Computed values

With r²SCAN+rVV10, we obtain for Ti-doped tetragonal HfO2 (P42/nmc) with 6.25% of the cation sites substituted (epitaxially strained to the (111) plane of the polar phase at -2% biaxial strain, in its own lowest-energy orientation, single Hf30Ti2O64 SQS) (remark: the tetragonal cell is distorted, and is tetragonal only on average) a mean Bader charge of Ti of 2.34 e, a mean Bader charge of Hf of 2.73 e and a mean Bader charge of O of -1.35 e. With r²SCAN+rVV10, we obtain for monoclinic (P21/c) Hf0.5Zr0.5O2 with Ti on 6.25% of the cation sites (clamped to the polar phase's (001) plane at 0% biaxial strain, in its own lowest orientation, one quasi-random Hf15Zr15Ti2O64 cell) a mean Bader charge of Ti of 2.35 e, a mean Bader charge of Hf of 2.72 e, a mean Bader charge of Zr of 2.68 e and a mean Bader charge of O of -1.34 e. Calculations on ZrO2 with the monoclinic P21/c structure and 6.25% cationic substitution by Ti (epitaxially strained to the (001) plane of the polar phase at +3% biaxial strain, in its own lowest-energy orientation, single Zr30Ti2O64 SQS) with r²SCAN+rVV10 yield a mean Bader charge of Ti of 2.34 e, a mean Bader charge of Zr of 2.68 e and a mean Bader charge of O of -1.33 e.